Calculated properties

| crystal | space group | system | method | remark | result |
|---|---|---|---|---|---|
| N2 on acac-precovered Ru(0001) (2.5 acac/nm²) | - | 1.59 nm² cell, acac: acetylacetonate | r²SCAN+rVV10//rev-vdW-DF2 | the same calculation in rev-vdW-DF2 missed its lab check on clean surfaces | E_ads (negative if bound) -0.80 eV |
| amorphous Ga-Zn-O with Ga:Zn = 1:2 | - | O atom (bonded to 1 Ga and 3 Zn at 1.93 to 2.07 Å), quenched sample no. 7, free of defects | HSE06 on r²SCAN geometries | such values missed their lab check; a learned potential made the glass | ¹⁷O quadrupole coupling constant (C_Q) -1.40 MHz |
| dissociation step *HCOOH → *HCO + *OH on F/Ir(211) with 12.8 F atoms per nm² already on the surface | - | slab area 1.09 × 10⁻¹⁴ cm² per cell | rev-vdW-DF2 | this method missed its lab check on clean surfaces' barriers; the layer rearranges into a higher form than its reference, and a lower one may exist; the barrier may be too high, as the path starts above the reactants' lowest state | reverse E_a relative to isolated adsorbed products 0.82 eV |
| MgZn7Se8 | F-43m | point defect Pd_i, atomically ordered alloy | r²SCAN with HSE06 band edges | a lower state may be missing; a further charge may be stable | lower limit of the stable charge states 0.00 e |
| gaseous P(OH)(OiPr)2 | - | name: hydroxydiisopropoxyphosphine | binary-encounter-Bethe (BEB) theory on G0W0 levels//ωB97X-D3(BJ) | this method missed its lab check | peak total electron-impact ionisation cross-section 25.7 Å² |
| aqueous ligand exchange [Pt(H2O)4]²⁺ + I⁻ → [PtI(H2O)3]⁺ + H2O | - | - | ωB97M-V/SMD//B3LYP-D4 with 12 explicit outer waters plus a DLPNO-CCSD(T) correction found without them | the same calculation in ωB97M-V/SMD missed its lab check; the method's mean absolute error on like measurements is 2.3 log units | log10 K_assoc at T = 25 °C 9.5 |
| bare CoSi2(111), ending in a Si-Co-Si trilayer | - | ordered monolayer of the thiol C12H26S (R-SH → RS* + ½ H2, R = dodecyl), coverage 5.47 molecules nm⁻², 2 per surface cell | rev-vdW-DF2 | not checked against measurements | grafting energy per molecule from the vapour onto the ungrafted surface (favourable when negative) -1.32 eV; area-normalised energy of reaction between the uncoated substrate and the vapour (negative when exothermic) -7.2 eV/nm²; bare-surface work function Φ_0 5.31 eV |
| wurtzite-phase Al0.67Sc0.33N (0001) layer between two grounded Ti-terminated TiN (111) contacts | - | 8 cation planes thick, ordered alloy with zigzag chains of the rarer cation, rock-salt TiN strained to fit the film, single domain, with Y in place of all the outermost cations at its top interface, polarized toward the top interface | LDA on r²SCAN+rVV10 geometries | the same calculation in HSE06 missed its lab check; the electrode is strained by up to 5.6%; an interface reacted | electron Schottky barrier height with polarization pointing away from the interface 0.56 eV; electron injection barrier at the electrode to which the polarization points 0.79 eV; depth of the valence-band maximum below the electrode Fermi level (P away from the interface) 2.27 eV; φ_Bp at the interface where P points from the film into the electrode 2.05 eV |
| a-InGaZnO (In:Ga:Zn = 1:3:6) | - | hydroxyl's O at interstitial H (charge -1; with two electrons trapped on metals) | HSE06 ΔSCF on r²SCAN geometries | a learned potential made the glass; some sites may ionize in a larger cell; some sites include a lasting rearrangement of the glass; most sites are probably less stable than at charge +1 | O 1s XPS BE shift variability between sites (1 SD, n = 32) 0.60 eV |
| Zr segregant at the Ti-terminated Ru(0001)/TiN(111) coincidence interface | - | Γ = 1/1.01 atoms/nm², 16:13 interface supercell, twisted by 13.9°, TiN lattice strained 0.3% and 0.3% | PBEsol | the same calculation in r2SCAN missed its lab check; an idealized interface, with no sites tried inside the TiN; the conductor would break within itself first | change in Griffith work of interfacial separation per solute atom (Rice-Wang, negative if embrittling), solute on the ruthenium fracture surface -1.32 eV |
| a-InGaZnO (In:Ga:Zn = 1:3:2) | - | Zn atom (bonded to 4 O; 3.30 Å from the defect) at an O vacancy (charge +2; the missing O was bonded to 1 In and 2 Ga; nearest metals In at 2.2 Å, Ga at 2.4 Å, Ga at 2.8 Å, Ga at 2.9 Å and Zn at 3.0 Å) | r²SCAN | not checked against measurements; a learned potential made the glass; without the cell's charged background, about 0.2 eV higher per unit of positive charge; with the core hole its sign may differ | initial-state Zn 1s core-level shift (CLS) from the mean Zn binding energy in the defect-free film -0.34 eV; Zn 1s binding energy shift in the initial-state approximation, relative to the same atom without the defect 0.04 eV |
| Cl:Si0.5Ge0.5(100)-(2×1) with both atoms of every dimer singly Cl-terminated | - | surface Cl atom (bonded to Si and Ge; 0.8 Å below the adsorbate-free surface's top heavy atom) beside intact adsorbed O2, θ = 0.82 nm⁻² | r²SCAN ΔSCF on r²SCAN+rVV10 geometries | one random arrangement of the alloy; at best metastable, as a reacted form is lower; a bond of the surface opens | E_B(Cl 2p3/2) (adsorbate-free surface E_vac = 0, calibrated to one experimental line) 205.61 eV |
| In diffusion in bulk Cu | - | - | RPBE | the same calculation in r2SCAN missed its lab check | Q (formation + migration) 1.47 eV |
| a Si dangling bond (backed by three Si) with P in place of the Si near the interface of HfSiO4 on Si(001) | - | 0.6 Å into the Si from interface 2, the lower (001) face of Si against HfSiO4 | HISS | one site in one model; not checked against measurements | passivation reaction energy (negative if exothermic) exchanging atoms with black P and Si (Fermi level at mid-gap of Si) -1.45 eV |
| HfF4(100) | - | ligand transfer F* + AlCl(CH3)2 → CH3* + AlFCl(CH3), which hands CH3 to a top Hf atom (originally bonded to 6 F; already with 2 CH3 in place of as many F), 1.52 nm² cell | r²SCAN+rVV10 | not checked against measurements | binding energy of the reactant on the surface before reaction (negative if bound) -1.60 eV; energy of reaction from isolated reactants to desorbed products, with the surface in its most stable structure found 1.12 eV |
| cubic GaAs | - | H_i-Mg_Ga associate, lowest formation energy configuration for each q | DD-r²SCAN | the pair may not be bound | ε(0/2-) − E_v 1.26 eV; pressure coefficient of ε(0/-2) − E_V -18 meV/GPa; d(E_C − E_T)/dp, 0/-2 level 131 meV/GPa |